Computed values

GGA-PBEsol predicts that Mn_3 cluster on the clean ZrN(100) surface (lowest form found, unreacted with the surface) (remark: the same calculation in r2SCAN+rVV10 missed its lab check; its magnetic state differs between methods) has a per-atom dissociation energy of the supported cluster into isolated adatoms of 0.59 eV, an energy cost of splitting off one atom as an isolated adatom of 0.77 eV and a cluster binding energy per atom with respect to atoms in vacuum (> 0 if bound) of 2.89 eV.
r2SCAN+rVV10 predicts that a 4-atom Sn cluster on bare TiC(100) (lowest form found, unreacted with the surface) (remark: this method missed its lab check) has a per-atom dissociation energy of the supported cluster into isolated adatoms of 1.01 eV, an energy cost of splitting off one atom as an isolated adatom of 1.46 eV, a cluster binding energy per atom with respect to atoms in vacuum (> 0 if bound) of 3.87 eV and an energy required to break up into separate 2- and 2-atom clusters on the surface of 1.34 eV.
RPBE gives Sb_2 cluster on the clean NiAl(110) surface (lowest form found, unreacted with the surface) (remark: the same calculation in r2SCAN+rVV10 missed its lab check) a per-atom dissociation energy of the supported cluster into isolated adatoms of 0.05 eV, an energy cost of splitting off one atom as an isolated adatom of 0.09 eV and a cluster binding energy per atom with respect to atoms in vacuum (> 0 if bound) of 3.03 eV.
RPBE gives a 2-atom In cluster on bare β-Mo$_2$N(001) (lowest form found, unreacted with the surface) (remark: the same calculation in r2SCAN+rVV10 missed its lab check) a per-atom dissociation energy of the supported cluster into isolated adatoms of 0.00 eV, an energy cost of splitting off one atom as an isolated adatom of -0.01 eV and a cluster binding energy per atom with respect to atoms in vacuum (> 0 if bound) of 2.18 eV.
rev-vdW-DF2 gives a 3-atom Ni nanocluster on the (0001) face of 4H-SiC, with one hydrogen atom bound to each outermost silicon atom (lowest form found, including any reaction with the surface) (remark: the same calculation in r2SCAN+rVV10 missed its lab check; it reacts with the surface, and a lower structure may well be missing) a per-atom dissociation energy of the supported cluster into isolated adatoms of 0.39 eV and an excess energy per atom relative to the bulk metal of 1.46 eV.
rev-vdW-DF2 gives In_6 cluster on the clean GaAs(110) surface (lowest form found, unreacted with the surface) (remark: the same calculation in r2SCAN+rVV10 missed its lab check; a cluster changed between flat and heaped in this method; the flat form isn't level) a per-atom dissociation energy of the supported cluster into isolated adatoms of 0.34 eV, a cluster binding energy per atom with respect to atoms in vacuum (> 0 if bound) of 2.25 eV, an energy required to break up into separate 4- and 2-atom clusters on the surface of 0.64 eV and an energy required to break up into separate 3- and 3-atom clusters on the surface of 0.85 eV.
RPBE gives Mg_2 cluster on the bare TiSi$_2$(001) surface of the C54 phase (lowest form found, unreacted with the surface) (remark: the same calculation in r2SCAN+rVV10 missed its lab check; rests on an intact structure that is metastable against reacting with the surface; the thin slab distorts; the surface is metastable, as it has a lower form) a per-atom dissociation energy of the supported cluster into isolated adatoms of 0.22 eV, an energy cost of splitting off one atom as an isolated adatom of 0.44 eV, an excess energy per atom relative to the bulk metal of 0.41 eV and a cluster binding energy per atom with respect to atoms in vacuum (> 0 if bound) of 0.92 eV.
r2SCAN+rVV10 predicts that a cluster of 2 Zn atoms on the clean Ta termination of θ-TaN(0001) (lowest form found, unreacted with the surface) (remark: this method missed its lab check; the program warned about an electronic state; the slab's magnetism may be an artefact) has a per-atom dissociation energy of the supported cluster into isolated adatoms of -0.05 eV, an energy cost of splitting off one atom as an isolated adatom of -0.10 eV, an excess energy per atom relative to the bulk metal of -0.53 eV and a cluster binding energy per atom with respect to atoms in vacuum (> 0 if bound) of 2.22 eV.